First-principles data

Within r²SCAN+rVV10, one NO molecule in amorphous As2Se3 (at one cell's lowest site, centred 2.7 Å from the nearest atom of the undisturbed glass, closest contact N to Se 2.91 Å) (remark: not checked against measurements; a learned potential made the glass; the search can miss sites where the gas takes an electron or reacts) is found to have an insertion energy (from the gas phase, negative when bound) of -0.31 eV and a change in zero-point energy on dissolution of 0.03 eV.
Within DFT-PBEsol, the Si adatom on the (110) surface of Mo (Im-3m) (surface: vicinal (5 4 -1), unreconstructed, step direction: [1-11], terrace width: 11.5 Å, coverage: 1 Si per 8.1 Å of step, site: terrace center, Mo neighbors: 2 (terrace)) (remark: not checked against measurements; on a coarse k-mesh; may be a saddle) is found to have an E − E(most stable mid-terrace site) of 0.63 eV.
A Pd dopant on a Si site in 4H-SiC (P63mc) (4H polytype, charge +1, spin 1/2, on the hexagonal site of Si, about C3v symmetry, nucleus: Pd with 4 C at 2.02 to 2.09 Å, part of the defect, 2.09 Å from the atom with the most spin) was studied in DFT-HSE06 (remark: transition-metal guests' couplings missed their lab check; the orbital term is left out, and may be large), where its dipolar ¹⁰⁵Pd hyperfine coupling constant T (A∥ = A_iso + 2T) equals -33.4 MHz.
Within rev-vdW-DF2, an adlayer of EtCp on Al-terminated NiAl(100) (periodic surface cell of 1.0 square nanometres) (remark: not checked against measurements) is found to have an average formation energy per adsorbate at a coverage of 1.0 nm⁻², relative to gas-phase CH4 and H2 of 4.68 eV, an average formation energy per adsorbate at a coverage of 2.0 nm⁻², relative to gas-phase CH4 and H2 of 4.78 eV, an average formation energy per adsorbate at a coverage of 3.0 nm⁻², relative to gas-phase CH4 and H2 of 5.00 eV and an average formation energy per adsorbate at a coverage of 4.0 nm⁻², relative to gas-phase CH4 and H2 of 5.73 eV.
Within HISS, interstitial O near the interface of amorphous HfO2 on monolayer WSe2 (0.2 Å into the monolayer WSe2 from interface 1, bonded to 1 Hf + 1 Se at charge 0, bonded to 3 Hf at charge -2) (remark: one site in one model; one charge is only metastable; the defect moves or rebonds away from this site; its depth differs with its charge; the same calculation in HSE06 missed its lab check) is found to have a (-1/-2) charge transition level above the VBM of monolayer WSe2 of -1.26 eV.
An O atom (neighbours Ga at 1.77 Å (which has 4 O), Ga at 1.78 Å (4 O); 1.89 Å from the defect) at an O vacancy (charge +2; the missing O was bonded to 3 Ga; nearest metals Ga at 2.4 Å, Ga at 2.7 Å, Ga at 2.8 Å, Ga at 3.0 Å and Ga at 3.0 Å) in amorphous Ga2O3 (broadening of 1 eV, energy axis shifted so the ZnO peak matches experiment) was studied in r²SCAN with a full core hole (remark: such values missed their lab check; a learned potential made the glass), where its photon energy at which the O K-edge absorption cross section first reaches 0.25 Mb equals 531.35 eV, its center of gravity of the O K-edge absorption from 528 to 548 eV equals 538.74 eV, its position of the 1st of 4 absorption peaks at the O K edge equals 535.9 eV, its hν at the 2nd of 4 O K-edge absorption maxima equals 538.0 eV, its oxygen K-edge NEXAFS peak position (3rd peak out of 4) equals 541.4 eV and its X-ray absorption peak energy Ep (O K edge, 4th of 4 peaks) equals 545.6 eV.
Mg3 cluster adsorbed on clean TiC(100) (most stable cluster geometry obtained, surface reaction not included) was studied in RPBE (remark: the same calculation in r2SCAN+rVV10 missed its lab check), where its energy gain per atom on clustering of isolated adatoms (positive if clustering is favourable) equals 0.47 eV, its dissociation energy for loss of one atom as an isolated adatom equals 0.76 eV, its formation energy per metal atom (reference: bulk metal) equals 0.40 eV and its Eb = (E_slab + n E_atom − E_cluster/slab)/n equals 0.93 eV.
The band of the O-H stretch of OH bonded to two Al (2 modes per cell) at the reacting site before the step O-H* + (O)2HfCl2* → (O)3HfCl* + HCl (earlier: HfCl4 binds at O-H and loses Cl as HCl, then the grafted group loses Cl as HCl to another O-H) on hydroxylated alpha-Al2O3 (0001) carrying 15.3 × 10¹⁴ bridging OH/cm² (slab model with a cell area of 1.4 nm²) was studied in DFT-PBEsol (remark: not checked against measurements), where its infrared band strength per cell for out-of-plane polarisation equals 24 km/mol.